Simulation summary

NbW (P4/nmm) by vdW-DF3-opt2 (remark: doubtful) → energy relative to the ordered Fd-3m structure 21.07 meV atom⁻¹
TiW (No. 123) by r2SCAN-L (remark: doubtful: it includes the strain energy of another functional's geometry) → energy relative to the ordered Fd-3m structure 127.9 meV atom⁻¹
TaNb (No. 129) by PET-OMat-S (machine-learned potential) → energy relative to the ordered Fd-3m structure -5.335 meV atom⁻¹